Simulation summary

transition-state theory on optB88-vdW//r²SCAN+rVV10 gives MoCl5 adsorbed on a full inhibitor layer of butanethiol (bound by BuSH + OH* → C4H9S* + H2O; 3.8 per nm²) on disordered RuO₂ layer on Ru(0001), with 3.8 OH per nm² (a model of ruthenium's native oxide) (1.57 nm² cell, gas at 10 Pa) (remark: not checked against measurements; its electronic state is in doubt; one patch of a glass that a learned potential made; the adsorbed precursor is ionized, so this holds only at about one per cell; with estimated vibrations) a log10 of the equilibrium fractional coverage by the intact molecule at 400 °C, ignoring reactions of -3.5.

transition-state theory on r²SCAN+rVV10 predicts that tris(tert-butoxy)(hydroxy)silane adsorbed on a full inhibitor layer of butanethiol (bound by BuSH → C4H9S* + ½ H2; 5.9 per nm²) on bare Mo(110) (1.54 nm² cell, gas at 10 Pa) (remark: not checked against measurements; with estimated vibrations) has a log10 of the equilibrium fractional coverage by the intact molecule at 250 °C, ignoring reactions of -10.4.

transition-state theory on rev-vdW-DF2//r²SCAN+rVV10 predicts that H2 adsorbed on a full inhibitor layer of N,N-dimethylaniline (bound by PhNMe2 → C8H10N* + ½ H2; 1.9 per nm²) on bare ruthenium(0001) (1.57 nm² cell, gas at 10 Pa) (remark: r2SCAN+rVV10 missed its lab check on layers' densities and losses) has a log10 of the equilibrium fractional coverage by the intact molecule at 250 °C, ignoring reactions of -8.7.

transition-state theory on rev-vdW-DF2//r²SCAN+rVV10 predicts that HfCl4 adsorbed on a full inhibitor layer of imidazole (bound by imidazole → C3H3N2* + ½ H2; 6.1 per nm²) on bare copper(111) (1.48 nm² cell, gas at 10 Pa) (remark: not checked against measurements; with estimated vibrations) has a log10 of the equilibrium fractional coverage by the intact molecule at 250 °C, ignoring reactions of -9.6.

transition-state theory on r²SCAN+rVV10 gives (1-ethyl-1,4-cyclohexadiene)(ethylbenzene)ruthenium adsorbed on amorphous Si3N4 with 4.3 F and 4.3 NH per nm² (1.16 nm² cell, gas at 10 Pa) (remark: not checked against measurements; crowded by its periodic images; one patch of a glass that a learned potential made; the slab has a lower form) a log10 of the equilibrium fractional coverage by the intact molecule at 250 °C, ignoring reactions of -6.0.

transition-state theory on optB88-vdW//r²SCAN+rVV10 predicts that tetrakis(dimethylamido)hafnium adsorbed on a full inhibitor layer of benzenethiol (bound by PhSH → C6H5S* + ½ H2; 2.0 per nm²), less one molecule per cell, on bare tungsten(110) (1.48 nm² cell, gas at 10 Pa) (remark: not checked against measurements; with estimated vibrations) has a log10 of the equilibrium fractional coverage by the intact molecule at 250 °C, ignoring reactions of -0.3.

transition-state theory on r²SCAN+rVV10 gives H2 adsorbed on wurtzite CoO(0001) with 5.7 bridging OH per nm² (a model of cobalt's native oxide), carrying the product of MoO2Cl2 → MoO2Cl* + Cl* (1.40 nm² cell, gas at 10 Pa) (remark: not checked against measurements) a log10 of the equilibrium fractional coverage by the intact molecule at 250 °C, ignoring reactions of -7.1.

transition-state theory on optB88-vdW//r²SCAN+rVV10 gives (cyclopentadienyl)tris(dimethylamido)zirconium adsorbed on a full inhibitor layer of (dimethylamino)trimethylsilane (bound by SiMe3(NMe2) + H* → SiC3H9* + C2H7N; 2.5 per nm²), less one molecule per cell, on a-HfO₂ (6.7 OH/nm²) (1.19 nm² cell, gas at 10 Pa) (remark: not checked against measurements; one patch of a glass that a learned potential made; with estimated vibrations) a log10 of the equilibrium fractional coverage by the intact molecule at 250 °C, ignoring reactions of -2.1.